Computed values

Pd₆CuAg₃Sb₂ in No. 8 by GGA-PBEsol → average DOS within approximately ±0.4 eV of the Fermi level 0.385 states/eV per atom, enthalpy of mixing ΔH_mix from the Cmmm end members Pd₃Ag₂Sb and Pd₃Cu₂Sb 11.81 meV per atom
MgNi₄Ga₃ in No. 166, substitutional aluminum impurity at the gallium site (8-fold site), 1 in 12 by r2SCAN+SOC → average DOS within approximately ±0.4 eV of the Fermi level 0.471 states/eV per atom
Ag4In5 in C2/m by HISS → average DOS within approximately ±0.4 eV of the Fermi level 0.266 states/eV per atom
Ga₃NPAs in No. 8, substitutional antimony impurity at the arsenic site (site 1 of 2), 1 in 6 by r²SCAN → average DOS within approximately ±0.4 eV of the Fermi level 0.031 states/eV per atom
Hf₅W₄ in No. 139 by OFR2 → average DOS within approximately ±0.4 eV of the Fermi level 1.118 states/eV per atom
Hf₈Zn₁₁GaAl₁₂ in No. 69 by r2SCAN+SOC (remark: doubtful: the average over energy may be far from the value at the Fermi level itself, and can even change the other way) → average DOS within approximately ±0.4 eV of the Fermi level 0.264 states/eV per atom
ordered BaMg₀.₅Zn₁.₅Au₂ in No. 115, neutral vacant gold site (site 3 of 3), 30-atom cell by HSEsol → average DOS within approximately ±0.4 eV of the Fermi level 0.428 states/eV per atom
AuCu7Sn8 in P-3m1 by AM05 → average DOS within approximately ±0.4 eV of the Fermi level 0.338 states/eV per atom
Sr₂Rh₃AgSb₄ in No. 115 by r²SCAN → average DOS within approximately ±0.4 eV of the Fermi level 0.535 states/eV per atom
Ta₂Fe₃Sn in No. 194, neutral vacant tin site, 36-atom cell by GGA-PBEsol → average DOS within approximately ±0.4 eV of the Fermi level 0.999 states/eV per atom, spin polarization ratio near the Fermi energy 4.62 %, total magnetization of the cell 27.63 Bohr magnetons, largest on-site spin moment 1.680 Bohr magnetons
Ti₄Co₃Pd in No. 166 by GGA-PBEsol → average DOS within approximately ±0.4 eV of the Fermi level 1.239 states/eV per atom, spin polarization ratio near the Fermi energy 2.08 %, largest on-site spin moment 0.566 Bohr magnetons
TiMoAuAl in No. 47, substitutional niobium impurity at the titanium site, 1 in 8 by r²SCAN → average DOS within approximately ±0.4 eV of the Fermi level 0.564 states/eV per atom
TiV₃O₈ in No. 21 by HLE17 → average DOS within approximately ±0.4 eV of the Fermi level 0.371 states/eV per atom, spin polarization ratio near the Fermi energy 100 %, largest on-site spin moment 1.320 Bohr magnetons
Zr₆FeBi₂ in No. 157, neutral antisite zirconium on the bismuth sublattice, 27-atom cell by BEEF-vdW → average DOS within approximately ±0.4 eV of the Fermi level 1.073 states/eV per atom
ScAuCuGa in No. 216, substitutional palladium impurity at the copper site, 1 in 8 by HSE → average DOS within approximately ±0.4 eV of the Fermi level 0.297 states/eV per atom
LaPdGeP in No. 129 by r2SCAN+rVV10 → average DOS within approximately ±0.4 eV of the Fermi level 0.458 states/eV per atom